Computed values

r²SCAN run on P at a Σ = 19 (116)[11̄0] symmetric tilt GB in body-centred cubic Mo, ground-state interstitial site, Γ = 1/0.61 atoms/nm² (remark: this method missed its lab check) finished: E_seg relative to a substitutional site in bulk Mo (negative if bound) = -2.32 eV
PBEsol run on interfacial S at coincident Mo(110)/Ru(0001), one impurity atom per 1.05 nm², near-coincidence match of 15:16 surface cells, in-plane rotation 24.7°, misfit accommodated by straining the ruthenium 3% and 0.9% (remark: not checked against measurements; an idealized interface, with no sites tried inside the Ru) finished: segregation energy at the most stable site, relative to a substitutional site in bulk Mo (negative = favorable segregation) = -1.23 eV